Calculated properties

Q: What does r2SCAN, quasi-harmonic to first order give for TbB3O6 (Pbcn, no. 60)?
A: The thermal expansion coefficient along the c axis at 300 K calculated with r2SCAN is 4.7 ppm/K.